When monoclinic LaY3Ge2Mo2O16 (#5) (-1.5% equibiaxial strain in (010)) is calculated with r2SCAN, the distance from Ge to its farthest first-shell neighbor is 1.788 Å and the strain component in the direction normal to (010) is 1.310 %. We ran r2SCAN on monoclinic Ru2La3Ge3 (#12) (-2% equibiaxial strain in (010)) and found that its distance from Ge to its farthest first-shell neighbor is 3.646 Å and its strain component in the direction normal to (010) is 0.854 %. We ran r2SCAN on orthorhombic SnGe3Te4 (#47) and found that its distance from Ge to its farthest first-shell neighbor is 3.056 Å. We ran r2SCAN on Cu4SiGeTe6 (Cm) (-0.8% biaxial strain in the (100) plane) and found that its distance from Ge to its farthest first-shell neighbor is 2.741 Å and its strain component in the direction normal to (100) is 0.519 %.